AuIn3As2Te2 (P-4m2), at 6 GPa by DFT (PBEsol) -> average volume per atom 28 Å3/atom
Ga4CO4 (I-4) by DFT (PBEsol) (remark: without LO-TO splitting) -> highest Γ-point phonon frequency 760 cm⁻¹
alpha-SnSe (Pnma), +6.75% shear strain between [010] and [100] by r²SCAN+rVV10 -> elastic strain energy 6.586 meV/atom, σ_shear 1.135 GPa
Zn₄Hg₄Se₃S₅ (P1) by HSE06 hybrid DFT -> theoretical VBM–CBM gap 1.4 eV
LiRbBr₂ (P4/nmm) by BEEF-vdW -> electron effective mass 0.39 m_e
ScI3 (R-3), -3% biaxial strain in the (0001) plane by r²SCAN+D3(BJ) -> elastic strain energy 10.41 meV/atom, mean in-plane stress σ_∥ (positive = tensile) -1.563 GPa
Au₂S₂IBr (P1) by HSE06+D3(BJ) -> theoretical VBM–CBM gap 0.9 eV
chalcopyrite MgSiP₂, at 1.5 GPa by HSE06 hybrid DFT -> theoretical VBM–CBM gap 1.9 eV; vs measured: MgSiP2 (chalcopyrite, I-42d) at ambient pressure: band gap 2.03 eV
AlNi₂Er₂ (Immm) by SevenNet-l3i5 (machine-learned potential) -> average volume per atom 18 Å3/atom
PdMnTiHf (P4mm) by r2SCAN meta-GGA -> DOS within ~0.2 eV of E_F 0.611 states/eV per atom, average band velocity magnitude at E_F 4.285 10⁵ m/s
AlIn₄As₃Sb₂ (Imm2) by PET-OMat-S (machine-learned potential) -> isotropic shear modulus μ (Hill approximation) 23.76 GPa, Young's modulus E in the Hill approximation 60.76 GPa, Poisson's ratio from the Hill-averaged bulk and shear moduli 0.279, theoretical Vickers hardness (H_v, empirical model) 3.588 GPa, polycrystalline P-wave velocity 3.888 km/s, transverse acoustic velocity v_T in polycrystalline form 2.154 km/s
Al₄GaInN₂As₄ (Cm) by r2SCAN meta-GGA -> D_calc 4.423 g/cc, mean nearest-neighbour (NN) spacing 2.182 Å, a 19.66 Å, unit-cell edge length b 3.805 Å, lattice parameter c 6.602 Å, cell angle beta (conventional cell) 109.5 degrees
Ti₃Zr₃Ge₂Si (P6̄2m) by r²SCAN+SOC -> average volume per atom 18 Å3/atom
VZrSb (I4/mmm) by r2SCAN meta-GGA (remark: without LO-TO splitting) -> highest Γ-point phonon frequency 286 cm⁻¹
PdYLiSi (F4̄3m) by BEEF-vdW -> E_f -0.7 eV/atom
Ca2TeO (P4/mmm) by MS1 (remark: doubtful: the cell and its end members may not have kept one structure) -> energy of mixing ΔE_mix (reference states: CaO and CaTe, both in space group Fm3̄m) 702.7 meV/atom